* alpha-GaN, neutral interstitial fluorine atom (F_i), +1% biaxial (0001) strain, 36-atom supercell, N-rich conditions: PBE+D3 (remark: doubtful: it includes the strain energy of another functional's geometry) defect formation energy 1.13 eV
* BiSbSnTe4 in R3m, rhombohedral, 2D form, 1-layer: r²SCAN calculated band gap 0.89 eV
* BiSb3Te6, 2D form: GGA-PBEsol ionization potential 4.33 eV
* Mg2SSe in P3m1, (11-20) surface, 4.1 Å film: HSE06@PBE calculated smallest direct gap 4.352 eV